First-principles data

LDA predicts that the point defect Sr_K (14-fold site) in PdK₅O₂I (space group P4/mmm, #123) (1 in every 20 substituted) (remark: doubtful: it includes the strain energy of another functional's geometry) has a substitutional energy of -0.6 eV. HSE06 predicts that In substituting for Mg in MgZr3Ti2 (space group P4/mmm) (1 in 4) (remark: doubtful: it includes the strain energy of another functional's geometry) has a substitutional energy of -0.8 eV. r2SCAN+SOC predicts that Pd substituting for Pt in Sc3Pt2Au (space group P4/mmm) (1 in 8) (remark: doubtful: it includes the strain energy of another functional's geometry) has a substitutional energy of 0.6 eV. rVV10 predicts that the point defect Cl_S (site 6 of 7) in MoW₃S₇Se (space group Pm, #6) (1 in every 28 substituted) has a substitutional energy of 1.5 eV. HSE06 gives Cu substituting for Zn in Mg6IrZn (space group I4/mmm) (1 in 9) a substitutional energy of -0.2 eV. PET-MAD-S 1.6 (machine-learned potential) gives P substituting for S (3-fold site) in Bi3S4 (space group R-3m) (1 in 16) (remark: doubtful: it includes the strain energy of another functional's geometry) a substitutional energy of 0.3 eV. r2SCAN+rVV10 gives the point defect Fe_Rh (10-fold site) in Ga₆Rh₄Y (space group P6̄m2, #187) (1 in every 12 substituted) (remark: doubtful: it includes the strain energy of another functional's geometry) a substitutional energy of 2.3 eV. AM05 predicts that the point defect Cd_Bi in zircon-type VBiO₄ (1 in every 6 substituted) (remark: doubtful: it includes the strain energy of another functional's geometry) has a substitutional energy of 2.5 eV. OFR2 gives the point defect Mo_Mg in hexagonal MgB₂ (1 in every 8 substituted) a substitutional energy of -0.6 eV. HSE06 gives the point defect In_Cu in stannite-type HgCu₂SiTe₄ (1 in every 8 substituted) (remark: doubtful: it includes the strain energy of another functional's geometry) a substitutional energy of 1.8 eV. HSE06 predicts that the point defect Hg_Zn in ZnCs₃H₅ (space group I4/mcm, #140) (1 in every 4 substituted) has a substitutional energy of 0.7 eV. PBEsol gives the point defect Cd_Sc (4-fold site) in Sc₄MgCaO₈ (space group R3m, #160) (1 in every 16 substituted) a substitutional energy of 7.5 eV. r2SCAN gives the point defect Ge_O (6-fold site) in hexagonal La₂O₃ (1 in every 18 substituted) a substitutional energy of 8.3 eV. r2SCAN+SOC gives the point defect Zr_Hf in Hf₃N (space group R3̄c, #167) (1 in every 24 substituted) (remark: doubtful: it includes the strain energy of another functional's geometry) a substitutional energy of 0.0 eV. BLYP gives the point defect Rh_Cu in delafossite CuLaO₂ (1 in every 8 substituted) (remark: doubtful: it includes the strain energy of another functional's geometry) a substitutional energy of 1.7 eV. PBEsol gives the point defect Mo_Ta in a sheet of Ta₂PtSe₆ (1 in every 6 substituted) a substitutional energy of 1.1 eV. r2SCAN gives the point defect Nb_Y in YB₆ (space group Pm3̄m, #221) (1 in every 8 substituted) (remark: doubtful) a substitutional energy of 4.1 eV. GAM gives the point defect In_Al in AlZr₃C₂ MAX phase (space group P6₃/mmc, #194) (1 in every 6 substituted) a substitutional energy of -0.3 eV. PET-OMat-S+D3(BJ) (machine-learned potential) predicts that the point defect Cl_Se (site 1 of 3) in ordered GaSe₀.₃₇₅S₀.₆₂₅ (space group P1, #1) (1 in every 6 substituted) has a substitutional energy of -0.2 eV. PBEsol gives the point defect Bi_Ba (10-fold site) in IrBaO₃ (space group C2/c, #15) (1 in every 6 substituted) a substitutional energy of 4.3 eV. PET-OMat-S (machine-learned potential) gives the point defect Cl_Se in PbSe₂ (space group I4/mcm, #140) (1 in every 16 substituted) a substitutional energy of -0.5 eV. MACE-MPA-0 (machine-learned potential) gives the point defect Li_Ga (site 2 of 3) in SnGa₄Zn₃La₂ (space group C222, #21) (1 in every 12 substituted) a substitutional energy of 0.4 eV. r2SCAN+SOC gives the point defect Cd_Al in AlZnCu₂Se₄ (space group I4̄2m, #121) (1 in every 4 substituted) a substitutional energy of 1.6 eV. r2SCAN predicts that the point defect Si_Ga (site 2 of 2) in Ga₄InTe₇ (space group Pmn2₁, #31) (1 in every 8 substituted) has a substitutional energy of 0.7 eV. HSE06 predicts that the point defect Nb_Zr in ZrRb₂Cl₂I₄ (space group C2/m, #12) (1 in every 4 substituted) has a substitutional energy of 2.6 eV. PBEsol predicts that Y substituting for Ta (site 1 of 2) in SrTa4O11 (space group P6322) (1 in 8) has a substitutional energy of 4.0 eV. HSE06 predicts that the point defect Sb_Te (next to 2 Cd and 2 Hg) in HgCd₃Se₂Te₂ (space group Cm, #8) (1 in every 8 substituted) (remark: doubtful: it includes the strain energy of another functional's geometry) has a substitutional energy of 1.6 eV. r2SCAN gives the point defect Hf_La in Rh₂LaP₂ (space group Cmme, #67) (1 in every 6 substituted) a substitutional energy of 2.1 eV. r2SCAN+D3(BJ) predicts that the point defect As_Te in PtTe (space group R3̄m, #166) (1 in every 14 substituted) (remark: doubtful) has a substitutional energy of 0.4 eV. HSE06 predicts that a substitutional vanadium impurity at the Mo site in majindeite (Mo₃Mg₂O₈) (1 in every 6 substituted) (remark: doubtful: it includes the strain energy of another functional's geometry) has a substitutional energy of -1.9 eV. r2SCAN predicts that the point defect Cl_Se (next to 3 W) in WTaS₂Se₂ (space group R3m, #160) (1 in every 8 substituted) (remark: doubtful: it includes the strain energy of another functional's geometry) has a substitutional energy of 0.6 eV. LDA gives the point defect Bi_Te (site 4 of 5) in ZnHg₅SeTe₅ (space group P1, #1) (1 in every 15 substituted) (remark: doubtful: it includes the strain energy of another functional's geometry) a substitutional energy of 1.2 eV.